Computed values

Compound & Symmetry & Functional & Result \\
\hline
orthorhombic La$_{3}$PaS$_{7}$ & Cmcm, #63 & r²SCAN+rVV10 & mean Bader charge (La) 1.97 e; mean Bader charge (Pa) 2.35 e; mean Bader charge (S) -1.18 e \\
monoclinic PdC$_{10}$N$_{2}$H$_{10}$I$_{2}$ & C2/m, #12 & r²SCAN+rVV10 shifted to the HSE06 gap & onset of direct absorption at 1 per μm 2.98 eV; theoretical onset above band gap 0.13 eV; onset of direct absorption at 10 per μm 3.05 eV; direct absorption at 589 nm 0.00 per μm; efficiency of an ideal solar cell 0.5 μm thick by direct absorption 4.5 % \\
triclinic KMnCl$_{3}$·2H$_{2}$O & P$\bar{1}$, #2 & r²SCAN+U & elastic constant (C24) 0.3 GPa; elastic constant (C25) 1.4 GPa; elastic constant (C26) 1.2 GPa; elastic constant (C34) 1.7 GPa; elastic constant (C35) 1.7 GPa; elastic constant (C36) 3.0 GPa \\
trigonal Ba$_{6}$PtZn & P$\bar{3}$1c, #163 & r²SCAN & net spin moment (with spin-orbit coupling) 0.27 μB per formula unit \\
hexagonal Ti$_{2}$Fe$_{12}$P$_{7}$ & P$\bar{6}$, #174 & r²SCAN & electrons per atom (filled shells, Ti 3d) 3.0; band centre from the Fermi level (filled shells, Ti 3d) -2.27 eV; electrons per atom (filled shells, Fe 3d) 6.9; band centre from the Fermi level (filled shells, Fe 3d) -2.41 eV; electrons per atom (filled shells, P 3p) 3.8; band centre from the Fermi level (filled shells, P 3p) -5.53 eV \\
monoclinic VAu & C2/m, #12 & r²SCAN & log moment slope with log volume 3.75; hydrostatic bulk modulus 132 GPa \\
Bi5Cu4S10 & C2/m & r²SCAN & states at the Fermi level per eV per atom of its element (Bi 6s) 0.025; states at the Fermi level per eV per atom of its element (Bi 6p) 0.049; states at the Fermi level per eV per atom of its element (Cu 3d) 0.74; states at the Fermi level per eV per atom of its element (S 3p) 0.36 \\
Pd6AgAu & P4/mmm & r²SCAN & elastic constant (C11) 203 GPa; elastic constant (C12) 150 GPa; elastic constant (C13) 147 GPa; elastic constant (C33) 203 GPa; elastic constant (C44) 73.0 GPa; elastic constant (C66) 77.5 GPa \\
Tl2VBr6 & C2/m & r²SCAN+U+rVV10 & effective density of valence states at 300 K 2.9e+20 per cm³; distance to the next valence band of its spin 0.00 eV; distance to the valence top of the other spin 0.04 eV \\
P2O3 & P21/c & r²SCAN+rVV10 & electron effective mass 2.20 m_e \\
cubic HfRhPtZn & F$\bar{4}$3m, #216 & r²SCAN & absorption of a small sphere in water (400 to 700 nm) 17 μm²/μm³; absorption of a small sphere in water (700 to 1350 nm) 6.8 μm²/μm³ \\
RbBeAmF6 & P21/m & HSE06 & theoretical least direct gap 3.82 eV \\